DFT results

## ZnMg₃O₄ in Cmmm, Au-for-Zn substitution, 1 in 4
PBE+D3(BJ) results
net spin magnetization integrated over the cell: 1 μB
maximum local spin moment: 0.481 μB

## α-quartz GeO₂ in P3₁21
PBEsol results
calculated largest eigenvalue gap in the neighborhood of the Fermi level: 3.183 eV
calculated energy separation between the highest filled and lowest empty states: 3.183 eV
experiment: band gap 6.6 eV (hexagonal, quartz type)

## Al₄CuIr in I422, Ga-for-Al substitution, 1 in 16
PBEsol results
electronic DOS in a window of about ±0.4 eV centered on the Fermi energy: 0.407 states/eV per atom

## Bi4SeS3I4 in Pm
LDA results
remark: doubtful: the cell and its end members may not have kept one structure
mixing energy relative to BiSI and BiSeI in the Pnma structure: 1.677 meV/atom